[r2SCAN+rVV10] xifengite (Fe5Si3), Ga(Fe) (15-fold site), 1-in-20 replacement (remark: doubtful): total spin moment m_s of the cell = 33.07 μ_B
[r2SCAN+rVV10] Mn3Al2Si3 [P-1], P substituting for Si (next to 1 Al and 6 Mn), 1 in 12 (remark: doubtful): total spin moment m_s of the cell = 10.94 μ_B
[LDA] Nb3TeCl7, v(Cl) (q = 0) (site 3 of 3) in a sheet, 33 atoms/cell: total spin moment m_s of the cell = 1 μ_B, maximum site-projected spin moment = 0.228 μ_B
[r2SCAN] Sn3PbBa4O12 [Im-3m], Cr(Sn), 1-in-6 replacement: total spin moment m_s of the cell = 2 μ_B, maximum site-projected spin moment = 1.877 μ_B